Calculated properties

| formula | case | theory | remark | result |
|---|---|---|---|---|
| the reaction CH3CH(CH3)NCHCHNC(CH3)CH3* → CH3CH(CH3)NCHCHNC(CH2)CH3* + H* on Al/Co-terminated CoAl(110) | - | harmonic transition-state theory on rev-vdW-DF2 | this method missed its lab check on barriers; the program warned about an electronic state | log₁₀ of the forward rate constant k_f (s⁻¹) at 200 °C 7.0; log₁₀ of the forward rate constant k_f (s⁻¹) at 300 °C 8.2; log₁₀ of the forward rate constant k_f (s⁻¹) at 400 °C 9.0; common logarithm of the rate constant of the back reaction in s⁻¹ per site, at 300 °C and unit coverages 0.7 |
| polar orthorhombic (Pca21) HfO2 with Sr on 3.12% of the cation sites and compensating vacancies on 1.56% of the O sites | (111) film at +2% biaxial strain, one quasi-random Hf31SrO63 cell, uniform polarization reversal with the polar and spacer layers swapping roles | HSE06 on r2SCAN+rVV10 geometries | not checked against measurements; may be too low, as this method's own top may lie elsewhere; another path to the same state is lower | activation barrier for ferroelectric switching 35.2 meV per formula unit |